Li2MgIn (No. 225) was studied in anisotropic Eliashberg theory in PBEsol, where its superconducting transition temperature from anisotropic Eliashberg theory equals 0.2 K. BaSrTa2O7 (No. 71) was studied in r2SCAN+rVV10, where its total magnetic moment per atom equals 0.00 Bohr magnetons per atom.